{"compound": "the reaction CCCHCHCCO* → CCHCHCC* + CO* on Mo(111)", "method": "r2SCAN+rVV10//rev-vdW-DF2", "remark": "not checked against measurements", "ΔEr (each adsorbed species calculated separately) [eV]": 0.60}
{"compound": "the reaction AlH(CH3)Cl* → AlH(CH3)* + Cl* on Al/Ir-terminated IrAl(110)", "method": "harmonic transition-state theory on optB88-vdW//rev-vdW-DF2", "remark": "the same calculation in rev-vdW-DF2 missed its lab check on barriers", "base-10 logarithm of the reactive sticking coefficient at 300 °C": 0.0}
{"compound": "interstitial H in a non-crystalline In-Ga-Zn mixed oxide (In:Ga:Zn = 1:2:1 by moles of metal)", "system": "one H–Ga bond (1.67 Å) and one H–Zn bond (1.74 Å), first O neighbour of H at 2.39 Å, defect in the -1 charge state", "method": "r2SCAN", "remark": "a learned potential made the glass; this method's wavenumbers just missed their lab check", "highest H vibrational frequency in the harmonic approximation [1/cm]": 1600, "net atomic charge of H from Bader analysis [e]": -0.47}
{"compound": "gaseous Ir(hfac)(C2H4)⁻", "system": "doublet, anion of: (ethylene)(hexafluoroacetylacetonato)iridium", "method": "ωB97X-D3(BJ)", "zero-point vibrational energy (ZPVE) [eV]": 3.260}
{"compound": "gas-phase reaction SbH2(SiMe3) → SbH + SiHMe3", "method": "PBE0-D3(BJ)", "remark": "not checked against measurements", "enthalpy of reaction at 298 K [kJ mol⁻¹]": 131.8, "molar reaction entropy Δ_rS_m at 298 K and 1 bar [J/(mol K)]": 127}
{"compound": "GaP", "system": "Na-for-Ga substitution, in the q = -2 charge state", "method": "HSE06 (partly with r2SCAN force constants) + T-matrix", "remark": "not checked against measurements; the defect's scattering is probably a little low; a weak resonance can come from the cell's size", "phonon frequency at the scattering resonance [THz]": 2.1}
{"compound": "Ti(NH)F4* → Ti(HF)NF3* on N/Ti-terminated TiN(100)", "method": "RPBE//rev-vdW-DF2", "remark": "this method puts whole depositions too far uphill", "ΔEr (each adsorbed species calculated separately) [eV]": 1.61}
{"compound": "an isolated pair of neutral N and Mn atoms", "system": "lowest electronic state found, positive if the Mn end is positive", "method": "scalar-relativistic r2SCAN", "dipole moment at a separation of 0.9 Å [D]": -2.21, "dipole moment at a separation of 1 Å [D]": -1.34, "dipole moment at a separation of 1.1 Å [D]": -0.38, "dipole moment at a separation of 1.2 Å [D]": 0.55, "dipole moment at a separation of 1.3 Å [D]": 1.39, "dipole moment at a separation of 1.4 Å [D]": 2.39}
{"compound": "gas-phase reaction As(NHtBu)3 → As(NHtBu)2 + NHtBu", "method": "PBE0-D3(BJ)", "interatomic distance from arsenic to the nitrogen atom of the leaving ligand in the reactant [angstrom]": 1.857, "total Wiberg-Mayer bond order to the leaving ligand": 0.89, "relaxed stretching force constant of the bond being broken [N/m]": 265, "q_Bader(LG), reactant (LG = leaving group) [e]": -0.48, "non-ZPE-corrected dissociation energy to fragments in their unrelaxed geometries [kJ mol⁻¹]": 284}
{"compound": "zinc blende SiC", "system": "vacancy on the C sublattice adjacent to a N-for-C substitution, most stable geometry for each charge state", "method": "HSE06", "remark": "a charge isn't stable at this strain; not checked against measurements", "charge transition level ε(+1/0) relative to the VBM at -2% biaxial strain in the (001) plane, most favorable defect orientation [eV]": 2.462, "charge transition level ε(+1/0) relative to the VBM at +2% biaxial strain in the (001) plane, most favorable defect orientation [eV]": 1.906}
{"compound": "the gas-phase reaction IrCp(C2H4)2 → Ir(C2H4)2 + Cp", "method": "a collision-limit estimate on r2SCAN-D4//PBE0-D3(BJ)", "remark": "not checked against measurements", "upper-bound log10 k(p→∞) at 200 °C, with k in s⁻¹": -16.7, "upper-bound log10 k(p→∞) at 300 °C, with k in s⁻¹": -10.2, "upper-bound log10 k(p→∞) at 400 °C, with k in s⁻¹": -5.7}
{"compound": "H interstitial at the a-SiO2/a-InGaZnO4 interface, structural model 2", "system": "d = 0.2 Å from interface 1 into a-InGaZnO4, bonding: 1 O (q = +1), 1 In + 1 Zn (q = -1)", "method": "HSE06", "remark": "one site in one model; shallow levels aren't counted; includes a wider rearrangement of the stack", "most stable charge state over the full EF range of the a-InGaZnO4 bandgap [e]": 1}
{"compound": "Cu(111) with adsorbed SiOC(CF3)(CHC(CF3)(O))", "method": "rev-vdW-DF2", "remark": "this method missed its lab check; some starts fell apart, so it may be short-lived", "ΔE_form against gas-phase H2O, CH4, SiH4, HF and H2 [eV]": 9.30}
{"compound": "a 6-atom Mn cluster on bare cubic TaN(100), distorted", "system": "unreacted with the surface", "method": "RPBE", "remark": "the same calculation in r2SCAN+rVV10 missed its lab check; a larger cell may hold a lower, longer shape; rests on an intact structure that is metastable against reacting with the surface; a soft, vacancy-free slab, unlike the real crystal", "energy of the heaped or upright form less the flat-lying form [eV]": -0.33}
{"compound": "N on O's site in amorphous Ga-Zn oxide (Ga:Zn = 1:2)", "system": "at an O site originally bonded to Ga at 1.83 Å, Ga at 1.85 Å, Zn at 1.99 Å", "method": "HISS", "remark": "a learned potential made the glass; not checked against measurements, and a related check on crystals missed; one site in one model", "E_CBM - E(+/-) [eV]": 1.99, "E(+/-) - E_VBM [eV]": 1.70}
{"compound": "aqueous-phase complexation reaction WO2(OH)2(H2O)2 + C6H6O3 ⇌ WO2(C6H5O3)(OH)(H2O) + 2 H2O", "system": "ligand, in any protonation state: maltolate", "method": "ωB97M-V/SMD//B3LYP-D4 with 12 explicit outer waters plus a DLPNO-CCSD(T) correction found without them", "remark": "not checked against measurements, and ωB97M-V/SMD's mean absolute error on binding constants is 1.8 log units", "log K at 25 °C": 7.7}
{"compound": "interstitial O in a non-crystalline In-Ga-Zn mixed oxide (In:Ga:Zn = 5:1:6 by moles of metal)", "system": "peroxide site, bond lengths at q = 0: O(1)–Ga 1.88 Å, O(1)–Zn 1.98 Å, O(2)–Zn 1.98 and 2.01 Å", "method": "HISS", "remark": "a learned potential made the glass; not checked against measurements, and a related check on crystals missed; one site in one model; includes a lasting rearrangement of the glass", "E_CBM - E(0/2-) [eV]": 1.05, "E(0/2-) - E_VBM [eV]": 1.89}
{"compound": "pre-reaction complex for the gas-phase abstraction reaction WO2Cl2 + CH3 → WO2Cl + CH3Cl", "system": "2S+1 = 2", "method": "PW6B95-D3(BJ)//ωB97X-D3(BJ)", "remark": "not checked against measurements; strong spin-orbit coupling is left out", "H − H(separated reactants) at 298 K [kJ mol⁻¹]": -8.1}
{"compound": "polar Pca2₁ phase of Hf0.5Zr0.5O2 with 6.25 cat.% Ti", "system": "film orientation (111), biaxial strain +3%, one Hf15Zr15Ti2O64 SQS, switching path: uniform, polar ↔ spacer layer swap", "method": "HSE06 on r2SCAN+rVV10 geometries", "remark": "another path to the same state is lower", "calculated band gap (at the transition state) [eV]": 5.08}
{"compound": "amorphous Al2O3", "system": "one Ne atom, at one cell's bottleneck, in a ring of 6 Al and 6 O atoms, centred 0.68 Å from the nearest atom of the undisturbed glass, closest contact Ne to O 2.17 Å", "method": "PBE0-D3(BJ) on r2SCAN+rVV10 geometries", "remark": "not checked against measurements; a learned potential made the glass; bonds of the glass change", "percolation barrier for permeation through the glass, measured from the free gas [eV]": 3.55, "percolation barrier for diffusion through the glass, measured from the deepest site [eV]": 3.24}
{"compound": "wurtzite ZnO(0001) with a bridging hydroxyl coverage of 5.6 OH/nm²", "system": "reaction O-H* + SiH2Cl2 → O-SiH2Cl* + HCl (first ligand exchange), 1.08 nm² surface cell", "method": "r2SCAN+rVV10", "remark": "this method missed its lab check on barriers; a more strongly bound state lies off this path; the polar slab has an unscreened field; the products lie above the transition state; the saddle covers only part of the step", "activation barrier relative to the adsorbed state [eV]": 0.35}
{"compound": "reactant complex of the gas-phase reaction Zr(N(CH3)2)4 + cyclo[NHSiH2NHSiH2] → Zr(NHSiH2NHSiH2N(CH3)2)(N(CH3)2)3", "system": "singlet; second reactant: a molecular model of a silazane ring of two Si; surface modeled: silicon nitride", "method": "ωB97X-D3(BJ)", "length of the Zr–N bond that is cleaved in the reaction [angstrom]": 2.34, "Mayer bond order (MBO) of the Zr–N bond cleaved during the reaction": 0.35, "length of the Si–N bond that is cleaved in the reaction [angstrom]": 1.73, "Mayer bond order (MBO) of the Si–N bond cleaved during the reaction": 1.15, "zirconium–nitrogen distance for the bond that the reaction forms [angstrom]": 4.18, "Zr-N Mayer bond order (bond formed by the reaction)": 0.00}
{"compound": "amorphous InGaZnO_x (In/Ga/Zn molar ratio 2/1/2)", "system": "O atom (bonded to 2 In and 1 Ga; 3.37 Å from the defect) at an O vacancy (charge 0; the missing O was bonded to 3 In; nearest metals In at 1.8 Å, In at 1.9 Å, In at 2.5 Å, In at 3.2 Å and Zn at 3.5 Å)", "method": "HSE06 on r2SCAN geometries", "remark": "such values missed their lab check; a learned potential made the glass", "¹⁷O NMR quadrupolar coupling parameter C_Q [MHz]": 3.82}
{"compound": "O_i defect in amorphous In-Zn oxide, cation ratio In:Zn = 5:1", "system": "at a site where it rests at charge 0 as a peroxide ion, with O bonded to In at 2.31 Å, In at 2.36 Å, In at 2.42 Å, and O bonded to Zn at 2.06 Å, In at 2.20 Å, In at 2.39 Å", "method": "HSE06 (relaxed in HSE06)", "remark": "a learned potential made the glass; not checked against measurements, and a related check on crystals missed; one site in one model; a lower form of another sort isn't counted", "effective two-electron correlation energy (U_eff) [eV]": -1.30}
{"compound": "lutetium-doped wurtzite GaN (25% of cation sites)", "system": "fully relaxed, single Ga36Lu12N48 SQS", "method": "PBEsol", "remark": "not checked against measurements", "kt² [%]": 7.2}
{"compound": "Si substituting for Al at the Σ5 (310)[001] symmetric tilt grain boundary in L1_2-Al3Sc", "system": "most stable site, solute coverage of 1 atom per 1.06 nm²", "method": "r2SCAN", "distance from the Si solute to the nearest Al atom [angstrom]": 2.49, "distance from the Si solute to the nearest Sc atom [angstrom]": 2.81, "Voronoi cell volume of the Si solute [Å3]": 16.2}
{"compound": "an isolated pair of neutral Ru atoms", "system": "lowest electronic state found, classical scattering by the repulsive part of the potential, by centre-of-mass energy", "method": "scalar-relativistic ωB97M-V", "remark": "not checked against measurements", "σMT(E = 100 eV) [Å²]": 4.41, "σMT(E = 300 eV) [Å²]": 2.99, "σMT(E = 1000 eV) [Å²]": 1.78, "σMT(E = 3000 eV) [Å²]": 0.968}
{"compound": "aqueous Mo-O scission with HF as the etching species (MoO2(OH)-OMoO2OH cluster for MoO3)", "system": "3 additional explicit water molecules, 1 M etchant, pathway in which the metal first binds the incoming group", "method": "DLPNO-CCSD(T)/CBS//B3LYP-D4 plus ωB97M-V/SMD solvation", "remark": "this method missed its lab check; the change with temperature is unreliable; the metal has fewer neighbors than in many solids, so may react far more easily than its film; the metal may hold too few waters; ωB97M-V's barriers on metals are below measured ones; forms with a further bridge, which can be much lower, were left out", "log10 of the pseudo-first-order Eyring rate constant per bond in s⁻¹ at 80 °C and 1 mol/L etchant": -0.3}
{"compound": "H interstitial in amorphous InGaZnO4 (cooling rate 270 K/ps)", "system": "averaged over sites", "method": "HSE06 (relaxed in HSE06)", "remark": "a learned potential made the glass; not checked against measurements; only 14 of 32 sites gave a value; in r2SCAN it would probably ionise first at some sites; a larger cell would probably lower r2SCAN's barrier at some sites", "lowest activation energy for one-step transfer of H from metal to oxygen forming OH, charge -1 [eV]": 1.10}
{"compound": "beta-Ga2O3", "system": "As-for-Ga substitution, charge 0, on the Ga site with 6 O at 1.94 to 2.07 Å, atom: O with 3 Ga at 1.84 to 1.97 Å and 1 As at 2.38 Å, 2.4 Å from the defect", "method": "PBEsol ΔSCF on r2SCAN geometries", "remark": "such values missed their lab check", "O 1s XPS chemical shift vs. the equivalent site in the defect-free crystal [eV]": -0.44, "O 1s core-level binding energy shift relative to the average over O sites in the perfect crystal [eV]": -0.33}
{"compound": "Nb3Cl8", "space_group": "P-3m1", "method": "optB88-vdW//rev-vdW-DF2", "remark": "not checked against measurements; open d shells are described poorly without a U", "Gibbs energy of formation, harmonic approximation, 200 °C, Cl2 pressure 1 bar, from solid Nb [eV atom⁻¹]": -1.244, "Gibbs energy of formation, harmonic approximation, 300 °C, Cl2 pressure 1 bar, from solid Nb [eV atom⁻¹]": -1.181, "Gibbs energy of formation, harmonic approximation, 400 °C, Cl2 pressure 1 bar, from solid Nb [eV atom⁻¹]": -1.119}
{"compound": "amorphous phase of Si4O5N2", "system": "reaction Si-O + HF → Si-F + H-O of one molecule with one Si-O bond, representative scissile bond of 1.61 Å, attacked Si center bearing 2 O and 2 N, departing O 2-fold coordinated by Si with a bond angle of 167°", "method": "PBE0-D3(BJ) on r2SCAN+rVV10 geometries", "remark": "not checked against measurements; a learned potential made the glass", "energy of the pre-reaction complex relative to the gas-phase molecule and the bare glass [eV]": -0.30}